Computed values

Within r²SCAN, V_O defect in the interface region of a-ZrO2 on a-Al2O3 (0.6 Å into the amorphous ZrO2 from interface 1, total charge 0, reaction: the O vacancy + H2 → 2 H on its cations) (remark: one path at one site in one model; the H2 is bound to the site; an end point may not be fully relaxed; the start is hardly a minimum; more than one step, with one saddle converged; only H's modes are counted, with one too many at the saddle; not checked against measurements) is found to have a ZPE correction to the forward barrier (H) of -0.023 eV, a zero-point vibrational energy (ZPVE) correction to the forward barrier height, deuterium case of -0.016 eV, a zero-point energy correction to the reverse barrier for hydrogen of -0.028 eV, a ΔZPE‡_rev (D) of -0.020 eV, a zero-point energy contribution to ΔE of reaction, with hydrogen of 0.005 eV and a ΔE_ZPE (reaction, D) of 0.004 eV.

an O dangling bond (backed by two Hf) near the interface of amorphous HfO2 on monolayer MoS2 (1.4 Å into the amorphous HfO2 from interface 2, total charge +1, reaction: O-H + H on an anion → bare O + H2) was studied in r2SCAN+rVV10 (remark: one path at one site in one model; only H's modes are counted; not checked against measurements), where its ZPE correction to the forward barrier (H) equals -0.236 eV, its zero-point vibrational energy (ZPVE) correction to the forward barrier height, deuterium case equals -0.167 eV, its zero-point energy correction to the reverse barrier for hydrogen equals -0.050 eV, its ΔZPE‡_rev (D) equals -0.035 eV, its zero-point energy contribution to ΔE of reaction, with hydrogen equals -0.186 eV and its ΔE_ZPE (reaction, D) equals -0.132 eV.

the reaction RuCp2* → Ru(cyclo[CCHCHCHCH])(Cp)* + H* on Ru(0001) precovered with 10.1 O per nm² (1.59 nm² cell) was studied in rev-vdW-DF2 (remark: the barrier may be too low, as DFT didn't follow the whole path), where its zero-point energy correction to the forward activation energy equals -0.08 eV.

a threefold-coordinated Si atom with one dangling bond and three O neighbours, near the interface between SiO2 and Si0.75Ge0.25(110) strained to the Si lattice (4.3 Å into the amorphous SiO2 from interface 2, total charge 0, reaction: Si-H → bare Si + H on a nearby anion) was studied in r²SCAN (remark: one path at one site in one model; the products have a lower arrangement; only H's modes are counted; the same calculation in HSE06 missed its lab check), where its ZPE correction to the forward barrier (H) equals -0.094 eV, its zero-point vibrational energy (ZPVE) correction to the forward barrier height, deuterium case equals -0.066 eV, its zero-point energy correction to the reverse barrier for hydrogen equals -0.159 eV, its ΔZPE‡_rev (D) equals -0.112 eV, its zero-point energy contribution to ΔE of reaction, with hydrogen equals 0.065 eV and its ΔE_ZPE (reaction, D) equals 0.046 eV.